Simulation summary

formula & case & method & remark & result \\
\hline
gaseous InMe(NH3) & name: ammine(methyl)indium & ωB97M-V//ωB97X-D3(BJ) & the ion is at best metastable & In 5p character of the excess-electron orbital in the fragmented anion 97 %; spatial extent (rms radius) of the excess-electron orbital in the fragmented anion 2.9 Å \\
gaseous InMe3(PMe3) & name: trimethyl(trimethylphosphine)indium & ωB97M-V//ωB97X-D3(BJ) & the ion is at best metastable & In 5p character of the excess-electron orbital in the fragmented anion 52 %; In 5s character of the excess-electron orbital in the fragmented anion 19 %; C 2p character of the excess-electron orbital in the fragmented anion 10 %; H 1s character of the excess-electron orbital in the fragmented anion 6 %; contribution from outside the free atoms' occupied shells to the added electron's orbital in the fragmented anion 9 %; spatial extent (rms radius) of the excess-electron orbital in the fragmented anion 2.3 Å \\